First-principles data

crystal  symmetry  method  density of states within about 0.4 eV of the Fermi level [states/eV per atom]
lanthanum rhodium silicide (LaRhSi3)  I4mm, No. 107  LAK  0.311